At the r2SCAN+rVV10 level, one H2 molecule in In<sub>2</sub>O<sub>3</sub> with an amorphous structure (at one cell's bottleneck, in a ring of 3 In and 3 O atoms, centred 1.84 Å from the nearest atom of the undisturbed glass, closest contact H to O 1.87 Å) (remark: a learned potential made the glass; for the intact gas, which may also react with the glass; a lower path may be missing) shows a length of the jump through the saddle point of 3.0 Å, a max net atomic shift over the hop (glass atoms only) of 0.3 Å, an E<sub>TS</sub> − E(shallower site) for that single hop at coarser settings of 0.66 eV and a diffusion barrier of that individual hop from its more stable site, with coarser settings of 1.14 eV.
At the r2SCAN+rVV10 level, one Ar atom in GeO<sub>2</sub> with an amorphous structure (at one cell's bottleneck, in a ring of 7 Ge and 7 O atoms, centred 2.11 Å from the nearest atom of the undisturbed glass, closest contact Ar to O 2.73 Å) (remark: a learned potential made the glass) shows a length of the jump through the saddle point of 7.3 Å, a max net atomic shift over the hop (glass atoms only) of 0.5 Å, an E<sub>TS</sub> − E(shallower site) for that single hop at coarser settings of 0.77 eV and a diffusion barrier of that individual hop from its more stable site, with coarser settings of 0.85 eV.